Computed values

[r2SCAN+rVV10] InK3Rb2I6 (C2/m, #12): mean Rb Bader volume = 30.0 Å3, mean K Bader volume = 23.1 Å3, mean In Bader volume = 34.5 Å3, mean I Bader volume = 61.5 Å3
[r2SCAN] MgCa2SrF8 (P2/m, #10): mean Sr Bader volume = 15.6 Å3, mean Ca Bader volume = 11.4 Å3, mean Mg Bader volume = 5.1 Å3, mean F Bader volume = 14.5 Å3
[r2SCAN] CrMg3N3 (Cmcm, #63): mean Mg Bader volume = 5.2 Å3, mean Cr Bader volume = 15.4 Å3, mean N Bader volume = 16.7 Å3
[r2SCAN+rVV10] Zr2I3Br3 (P-62m, #189): mean Zr Bader volume = 14.6 Å3, mean I Bader volume = 45.5 Å3, mean Br Bader volume = 38.2 Å3
[r2SCAN] Hf2MgN3 (Pnma, #62): mean Mg Bader volume = 4.7 Å3, mean Hf Bader volume = 10.7 Å3, mean N Bader volume = 13.7 Å3
[r2SCAN] Mn4MoTi5 (P4/mmm, #123): mean Ti Bader volume = 11.3 Å3, mean Mo Bader volume = 21.4 Å3, mean Mn Bader volume = 18.2 Å3
[r2SCAN] Ti7NiC5 (Cmcm): mean Ti Bader volume = 8.9 Å3, mean Ni Bader volume = 20.2 Å3, mean C Bader volume = 12.9 Å3
[r2SCAN] Ir2Ta2La (I4/mmm, #139): mean La Bader volume = 21.7 Å3, mean Ta Bader volume = 15.6 Å3, mean Ir Bader volume = 26.7 Å3
[r2SCAN] AlPdCoHf (F-43m, #216): mean Hf Bader volume = 12.9 Å3, mean Co Bader volume = 16.5 Å3, mean Pd Bader volume = 22.0 Å3, mean Al Bader volume = 9.4 Å3
[r2SCAN+U] V3BaO8 (P-1, #2): mean Ba Bader volume = 24.4 Å3, mean V Bader volume = 7.2 Å3, mean O Bader volume = 14.3 Å3
[r2SCAN] Sm3OSF5 (Pm, #6): mean Sm Bader volume = 14.7 Å3, mean O Bader volume = 12.5 Å3, mean S Bader volume = 24.9 Å3, mean F Bader volume = 12.8 Å3
[r2SCAN] ZnAg3Ca4 (Pmm2, #25): mean Ca Bader volume = 16.5 Å3, mean Ag Bader volume = 37.6 Å3, mean Zn Bader volume = 34.5 Å3
[r2SCAN] KH (Fm-3m, #225): mean K Bader volume = 24.1 Å3, mean H Bader volume = 21.1 Å3
[r2SCAN] Cu4Y3B4C3 (I4/mmm, #139): mean Y Bader volume = 13.4 Å3, mean Cu Bader volume = 12.6 Å3, mean B Bader volume = 7.6 Å3, mean C Bader volume = 16.0 Å3
[r2SCAN+rVV10] C16H12Cl2F2N2 (P2_1/c, #14): mean C Bader volume = 9.4 Å3, mean H Bader volume = 6.7 Å3, mean N Bader volume = 15.4 Å3, mean Cl Bader volume = 28.1 Å3, mean F Bader volume = 15.7 Å3
[r2SCAN+U] CrMgBaF7 (P2_1/c, #14): mean Ba Bader volume = 23.3 Å3, mean Mg Bader volume = 4.5 Å3, mean Cr Bader volume = 7.4 Å3, mean F Bader volume = 13.4 Å3